DFT results

PBE0-D3(BJ) on r²SCAN+rVV10 geometries run on amorphous Na2Si2O5 network, reaction Si-O + HF → Si-F + H-O of one molecule with one Si-O bond, at one 1.58 Å bond picked for a low product, with the attacked Si bonded to 4 O, and the leaving O to 1 Si and 3 Na at angles of 98°, 104° and 114° to the bond (remark: a learned potential made the glass) finished: calculated E_g (Γ point, unreacted cell without the molecule) = 6.20 eV
r²SCAN run on substitutional B on the Si site with added H near the Si3N4/Si(001) interface, in the silicon, 9.3 Å away from interface 1 (remark: one site in one model; not checked against measurements) finished: energy gained on binding H from an interstitial site 8.5 Å deep in the Si (positive if bound), with E_F at the Si valence-band maximum = 0.91 eV, binding energy relative to interstitial H at a depth of 8.5 Å in the Si (positive if bound) with the Fermi level at Si midgap = 0.91 eV, binding energy relative to interstitial H at a depth of 8.5 Å in the Si (positive if bound) with the Fermi level at the Si conduction band minimum = 0.63 eV
rev-vdW-DF2 run on amorphous SiO2 with 4.1 OH/nm², band of the O-H stretch of hydrogen-bonded OH bonded to Si (one mode per cell) at the reacting site after the step O-H* + O-HfI3* → (O)2HfI2* + HI (earlier: HfI4 binds at O-H and loses I as HI), 1.5 nm² per periodic cell (remark: one small patch, and a learned potential made the glass; the product may have lower forms) finished: average length of the stretching bonds = 0.985 Å
HISS run on monoclinic O2Zr, Ti_Zr defect, total spin moment of 0 μB in the 0 charge state and 1 μB in the -1 charge state (remark: this method missed its lab check) finished: transition level ε(0/1-) measured from the VBM = 3.89 eV, transition level ε(0/1-) measured down from the CBM = 2.25 eV
r²SCAN molecular dynamics run on bromine-terminated silicon (100) in the 2×1 reconstruction (one Br at each end of every dimer), recoil ejection of Si from the surface, Si kicked along the outward surface normal with 17.93 eV, bonded by 4 Si-Si bonds, 3.31 Å beneath the topmost atom, 1.18 nm² supercell, T = 0 K, single trajectory finished: potential energy change at 4.92 fs = 1.54 eV, potential energy change at 10.21 fs = 4.07 eV, potential energy change at 14.98 fs = 5.14 eV, potential energy change at 21.01 fs = 6.46 eV, potential energy change at 27.65 fs = 8.95 eV, potential energy change at 35.64 fs = 10.73 eV
r²SCAN on r²SCAN+rVV10 geometries run on bare (001) surface of monoclinic HfO2, surface Hf atom (bonded to 6 O; 0.8 Å below the adsorbate-free surface's top heavy atom) beside intact adsorbed CHF3, areal coverage of 0.95 per square nanometer (remark: the surface is metastable, as it has a lower form; a bond of the surface opens) finished: Q_Bader of Hf (ground state) = 2.64 e, final-state partial charge on Hf from Bader analysis, including the charge of the core hole = 2.78 e
HSE06-D3//r²SCAN+rVV10 run on B2H6 on GaN(0001) where each top Ga atom carries either OH (three in four) or H2O (one in four), molecular adsorbate, areal density 0.95 nm⁻² (remark: not checked against measurements; the slab has an unscreened polarization field; the surface is metastable, as it has a lower form; at best metastable, as a reacted form is lower in r2SCAN+rVV10) finished: energy of adsorption, negative when adsorption is favorable = -0.32 eV
RPBE run on cubic RuSi (space group No. 221), uniaxial tension along [100] superimposed on a constant hydrostatic pressure of 4 GPa, other stress components relaxed, stress and strain relative to the hydrostatic state (remark: not checked against measurements; in r2SCAN an instability sets in before the peak) finished: ideal strength in tension (first peak of the true stress vs. strain curve) = 26.6 GPa, engineering strain at the peak of the tensile stress–strain curve = 10 %
PBEsol on HSE06 geometries run on C (space group Fd-3m), Al on C's site next to a vacancy of C, charge 0, spin 1/2, about Cs symmetry, nucleus: C with 4 C at 1.53 to 1.54 Å, 2.45 Å from the atom with the most spin, mean of 4 alike finished: isotropic ¹³C hyperfine coupling constant = 6.59 MHz, ¹³C anisotropic hyperfine parameter b (A∥ = a + 2b) = 1.86 MHz, atomic spin population (Voronoi partitioning) = 0.013 electrons
optB88-vdW//rev-vdW-DF2 run on reaction Pt(CH3)3(Cp)* + O* → Pt(CH2)(CH3)2(Cp)* + OH* on Pt(111) (remark: the same calculation in rev-vdW-DF2 missed its lab check) finished: activation energy relative to the separately adsorbed reactants = 1.22 eV
HSE06 on r²SCAN geometries run on fluorinated anatase TiO2(101), with 5.2 terminal F and 5.2 bridging F per nm², recoil ejection of F from the surface, primary knock-on atom F in the topmost position, 1 F–Ti bond to the slab, directed along the normal toward vacuum, 1.16 nm² cell, 0 K (remark: not checked against measurements) finished: rigid dissociation energy for loss of neutral F (no atoms relaxed) = 5.00 eV
DD-PBE0 run on a-InGaZnO (In:Ga:Zn = 2:1:2) with one O atom replaced by F, threefold O site in the pristine host, with Zn at 1.97 Å and In at 2.04 and 2.09 Å (remark: a learned potential made the glass; not checked against measurements; one site in one model) finished: Fermi level, counted upwards from the conduction band minimum, at which the ion takes two electrons and parts into a neutral O vacancy and a distant ion (charge +1) = 0.59 eV